{"compound": "4H-SiC", "system": "As-on-Si substitution next to an O interstitial defect, in its lowest form at each charge", "method": "HSE06 hybrid DFT", "remark": "not checked against measurements", "lowest principal value of the force dipole tensor at defect charge q = +1, Fermi level at the top of the valence band (positive when it dilates the crystal) [eV]": 7.0, "intermediate principal component of the defect elastic dipole in charge state +1, Fermi energy at the valence-band maximum, positive for a defect that expands the host [eV]": 12.2, "maximum eigenvalue of the elastic dipole tensor Pij for q = +1 and EF = E_VBM (positive = expansive) [eV]": 31.9}
{"compound": "diamond (C)", "system": "substitutional N atom next to the C self-interstitial, in its lowest form at each charge", "method": "DD-r²SCAN", "lowest principal value of the force dipole tensor at defect charge q = -1, Fermi level at the top of the valence band (positive when it dilates the crystal) [eV]": 8.7, "intermediate principal component of the defect elastic dipole in charge state -1, Fermi energy at the valence-band maximum, positive for a defect that expands the host [eV]": 13.3, "maximum eigenvalue of the elastic dipole tensor Pij for q = -1 and EF = E_VBM (positive = expansive) [eV]": 66.4}
{"compound": "hexagonal La2O3", "space_group": "P-3m1", "system": "Si-on-La substitution next to an O vacancy defect, in its lowest form at each charge", "method": "DD-r²SCAN", "remark": "not checked against measurements", "lowest principal value of the force dipole tensor at defect charge q = +1, Fermi level at the top of the valence band (positive when it dilates the crystal) [eV]": -10.8, "intermediate principal component of the defect elastic dipole in charge state +1, Fermi energy at the valence-band maximum, positive for a defect that expands the host [eV]": -9.2, "maximum eigenvalue of the elastic dipole tensor Pij for q = +1 and EF = E_VBM (positive = expansive) [eV]": 4.4}
{"compound": "Al", "space_group": "Fm-3m", "system": "Pt on Al's site next to a vacancy of Al, in the lowest form on its migration path", "method": "r2SCAN meta-GGA", "remark": "the same calculation in PBEsol missed its lab check", "algebraically smallest eigenvalue of Pij, the elastic dipole tensor (positive if the crystal expands) [eV]": -7.1, "intermediate eigenvalue of the elastic dipole tensor (positive for lattice expansion) [eV]": -4.7, "largest principal value of the elastic dipole tensor (positive for lattice expansion) [eV]": -4.3}
{"compound": "wurtzite AlN", "space_group": "P63mc", "system": "Ge-on-Al substitution next to an O-on-N substitution, in its lowest form at each charge", "method": "r2SCAN meta-GGA", "remark": "not checked against measurements", "lowest principal value of the force dipole tensor at defect charge q = -2, Fermi level at the top of the valence band (positive when it dilates the crystal) [eV]": 8.9, "intermediate principal component of the defect elastic dipole in charge state -2, Fermi energy at the valence-band maximum, positive for a defect that expands the host [eV]": 18.7, "maximum eigenvalue of the elastic dipole tensor Pij for q = -2 and EF = E_VBM (positive = expansive) [eV]": 26.1}
{"compound": "rock-salt TiN", "space_group": "Fm-3m", "system": "Pd on Ti's site next to a vacancy of Ti, in the lowest form on its migration path", "method": "DFT (PBEsol)", "remark": "a rival form or path lies close; not checked against measurements", "algebraically smallest eigenvalue of Pij, the elastic dipole tensor (positive if the crystal expands) [eV]": 1.7, "intermediate eigenvalue of the elastic dipole tensor (positive for lattice expansion) [eV]": 6.0, "largest principal value of the elastic dipole tensor (positive for lattice expansion) [eV]": 6.4}
{"compound": "corundum (Al2O3)", "system": "Al self-interstitial, in its lowest form at each charge", "method": "HSE06 hybrid DFT", "remark": "not checked against measurements", "lowest principal value of the force dipole tensor at defect charge q = +1, Fermi level at the top of the valence band (positive when it dilates the crystal) [eV]": 29.2, "intermediate principal component of the defect elastic dipole in charge state +1, Fermi energy at the valence-band maximum, positive for a defect that expands the host [eV]": 29.2, "maximum eigenvalue of the elastic dipole tensor Pij for q = +1 and EF = E_VBM (positive = expansive) [eV]": 44.2}
{"compound": "monoclinic InGaZnO4", "space_group": "P2/m", "system": "F-on-O substitution, with its cations ordered, in its lowest form at each charge", "method": "DD-r²SCAN", "remark": "not checked against measurements", "lowest principal value of the force dipole tensor at defect charge q = +1, Fermi level at the top of the valence band (positive when it dilates the crystal) [eV]": 1.5, "intermediate principal component of the defect elastic dipole in charge state +1, Fermi energy at the valence-band maximum, positive for a defect that expands the host [eV]": 2.8, "maximum eigenvalue of the elastic dipole tensor Pij for q = +1 and EF = E_VBM (positive = expansive) [eV]": 6.7}
{"compound": "monoclinic HfO2", "system": "Mg-on-Hf substitution, in its lowest form at each charge", "method": "HSE06 hybrid DFT", "remark": "not checked against measurements", "lowest principal value of the force dipole tensor at defect charge q = -2, Fermi level at the top of the valence band (positive when it dilates the crystal) [eV]": -1.9, "intermediate principal component of the defect elastic dipole in charge state -2, Fermi energy at the valence-band maximum, positive for a defect that expands the host [eV]": -1.4, "maximum eigenvalue of the elastic dipole tensor Pij for q = -2 and EF = E_VBM (positive = expansive) [eV]": 7.3}
{"compound": "beta-Si3N4", "system": "H interstitial defect, in the lowest form on its migration path", "method": "HSE06 hybrid DFT", "remark": "not checked against measurements", "lowest principal value of the force dipole tensor at defect charge q = -1, Fermi level at the top of the valence band (positive when it dilates the crystal) [eV]": 3.0, "intermediate principal component of the defect elastic dipole in charge state -1, Fermi energy at the valence-band maximum, positive for a defect that expands the host [eV]": 4.7, "maximum eigenvalue of the elastic dipole tensor Pij for q = -1 and EF = E_VBM (positive = expansive) [eV]": 12.2}
{"compound": "rock-salt MgO", "system": "Fe-on-Mg substitution, in its lowest form at each charge", "method": "DD-r²SCAN", "remark": "the supercell may bias an open shell's anisotropy; not checked against measurements", "P_min (q = 0), lowest principal value of the elastic dipole tensor Pij (P > 0 for expansion) [eV]": 1.0, "intermediate eigenvalue of the elastic dipole tensor in charge state 0 (positive for lattice expansion) [eV]": 3.1, "largest principal value of the elastic dipole tensor in charge state 0 (positive for lattice expansion) [eV]": 3.1}
{"compound": "diamond cubic Si", "space_group": "Fd-3m", "system": "substitutional As atom next to a C interstitial defect, in its lowest form at each charge", "method": "DD-r²SCAN", "P_min (q = 0), lowest principal value of the elastic dipole tensor Pij (P > 0 for expansion) [eV]": -3.7, "intermediate eigenvalue of the elastic dipole tensor in charge state 0 (positive for lattice expansion) [eV]": 4.2, "largest principal value of the elastic dipole tensor in charge state 0 (positive for lattice expansion) [eV]": 15.9}